r2SCAN gives Ru2Co2Al7 (C2/m) a mass per unit volume of 5.565 g/cm³, an avg. NN distance rNN of 2.425 Å, a cell length a of 6.331 Å, a b of 7.473 Å, a c lattice constant of 6.600 Å and an interaxial angle β in the conventional cell of 103.5 deg.
r2SCAN gives In₂Al₂SeS₃ (C2/m) (C2/m order with 60% unlike pairs) a mass per unit volume of 3.633 g/cm³, an avg. NN distance rNN of 2.381 Å, a cell length a of 10.78 Å, a b of 5.845 Å, a c lattice constant of 13.32 Å and an interaxial angle β in the conventional cell of 92.17 deg.
HSE06 gives CsRbCa₂P₂ (P4mm) a mass per unit volume of 2.927 g/cm³, an avg. NN distance rNN of 3.121 Å, a cell length a of 5.076 Å, a c lattice constant of 7.939 Å and a mean P-site bond distance (CN = 4) of 2.900 Å.
HSE06 gives CaGeTe₂ (Imma) a mass per unit volume of 5.132 g/cm³, an avg. NN distance rNN of 3.060 Å, a cell length a of 8.744 Å, a b of 12.39 Å and a c lattice constant of 8.788 Å.
r2SCAN predicts that Mg₂Hg₂Zn₃S₇ (Cm) has a mass per unit volume of 4.671 g/cm³, an avg. NN distance rNN of 2.378 Å, a cell length a of 28.43 Å, a b of 3.954 Å, a c lattice constant of 5.612 Å and an interaxial angle β in the conventional cell of 101.2 deg.
r2SCAN gives PtPdIn₄ (P4/mmm) a mass per unit volume of 9.596 g/cm³, an avg. NN distance rNN of 2.774 Å, a cell length a of 4.525 Å, a c lattice constant of 6.430 Å and a mean In-site bond distance (CN = 4) of 2.775 Å.
r2SCAN predicts that ordered Sr₀.₅Ca₀.₅Se₂ (C2/m) has a mass per unit volume of 4.318 g/cm³, an avg. NN distance rNN of 2.794 Å, a cell length a of 7.805 Å, a b of 5.640 Å, a c lattice constant of 7.759 Å and an interaxial angle β in the conventional cell of 92.83 deg.
PBEsol predicts that Rb₂GeBr₃Cl₂I (P1) has a mass per unit volume of 3.983 g/cm³, an avg. NN distance rNN of 2.682 Å, a cell length a of 7.214 Å, a b of 7.261 Å and a c lattice constant of 10.84 Å.
r2SCAN predicts that ordered Sn₁.₅Ge₃.₅Pb₃ (R3m) has a mass per unit volume of 6.838 g/cm³, an avg. NN distance rNN of 2.664 Å, a cell length a of 4.470 Å, a c lattice constant of 88.74 Å and a mean Pb-site bond distance (CN = 4) of 2.822 Å.
PBEsol gives Fr2As3 (Fmmm) a mass per unit volume of 5.520 g/cm³, an avg. NN distance rNN of 2.946 Å, a cell length a of 9.754 Å, a b of 10.50 Å, a c lattice constant of 15.76 Å and a mean As-site bond distance (CN = 2) of 2.396 Å.
r2SCAN gives Cd₂Zn₃S₃Se₂ (R3̄m) a mass per unit volume of 5.945 g/cm³, an avg. NN distance rNN of 2.620 Å, a cell length a of 3.751 Å, a c lattice constant of 46.42 Å and a mean Zn-site bond distance (CN = 6) of 2.600 Å.
r2SCAN gives In₃GaNPAs₂ (Cm) a mass per unit volume of 5.596 g/cm³, an avg. NN distance rNN of 2.245 Å, a cell length a of 7.982 Å, a b of 8.068 Å, a c lattice constant of 6.849 Å and an interaxial angle β in the conventional cell of 125.0 deg.
PBEsol predicts that Ba₂OsCoO₆ (Fm3̄m) (remark: not the ground state) has a mass per unit volume of 8.128 g/cm³, an avg. NN distance rNN of 2.128 Å, a cell length a of 7.971 Å and a mean Os-site bond distance (CN = 6) of 1.942 Å.
r2SCAN+rVV10 predicts that In₂HfBr₅I (I4mm) has a mass per unit volume of 5.127 g/cm³, an avg. NN distance rNN of 2.797 Å, a cell length a of 7.348 Å, a c lattice constant of 11.21 Å and a mean In-site bond distance (CN = 14) of 3.866 Å.
r2SCAN gives VSi₂C₃ (Cmc2₁) (Cmc21 order with 56% unlike pairs) a mass per unit volume of 3.637 g/cm³, an avg. NN distance rNN of 1.893 Å, a cell length a of 3.131 Å, a b of 16.63 Å and a c lattice constant of 5.019 Å.
r2SCAN predicts that ZnMoCl₆ (R3̄) has a mass per unit volume of 3.503 g/cm³, an avg. NN distance rNN of 2.399 Å, a cell length a of 6.096 Å, a c lattice constant of 16.53 Å and a mean Cl-site bond distance (CN = 2) of 2.429 Å.
r2SCAN predicts that NaLi2MoO4 (I-4) has a mass per unit volume of 3.306 g/cm³ and an avg. NN distance rNN of 1.932 Å.
r2SCAN predicts that Zr₃Ga₄ (Immm) has a mass per unit volume of 7.030 g/cm³, an avg. NN distance rNN of 2.589 Å, a cell length a of 3.819 Å, a b of 3.912 Å, a c lattice constant of 17.47 Å and an average distance from the Ga site to the atoms in its nearest-neighbour shell of 2.415 Å.
r2SCAN predicts that W2Ru3Ni (Cm) has a mass per unit volume of 14.47 g/cm³, an avg. NN distance rNN of 2.623 Å, a cell length a of 8.958 Å, a b of 2.723 Å, a c lattice constant of 7.555 Å and an interaxial angle β in the conventional cell of 114.7 deg.
PBEsol predicts that CdSbAs (P3m1) has a mass per unit volume of 7.099 g/cm³, an avg. NN distance rNN of 2.815 Å, a cell length a of 3.936 Å, a c lattice constant of 5.388 Å and a mean Cd-site bond distance (CN = 6) of 2.952 Å.
rev-vdW-DF2 predicts that KH2I (P21/m) has a mass per unit volume of 2.276 g/cm³, an avg. NN distance rNN of 1.991 Å, a cell length a of 4.881 Å and a b of 4.911 Å.
r2SCAN predicts that Sr₄CuAuAs₂ (I4mm) has a mass per unit volume of 5.708 g/cm³, an avg. NN distance rNN of 3.114 Å, a cell length a of 7.648 Å and a c lattice constant of 15.14 Å.
r2SCAN predicts that Nb₆Zn₇ (R3̄m) has a mass per unit volume of 8.399 g/cm³, an avg. NN distance rNN of 2.594 Å, a cell length a of 5.050 Å, a c lattice constant of 27.27 Å and an average distance from the Zn site to the atoms in its nearest-neighbour shell of 2.727 Å.
r2SCAN gives Mn₆RuPd (Pm3̄) (remark: not the ground state; doubtful) a mass per unit volume of 7.530 g/cm³, an avg. NN distance rNN of 2.519 Å, a cell length a of 4.911 Å and a mean Mn-site bond distance (CN = 14) of 2.854 Å.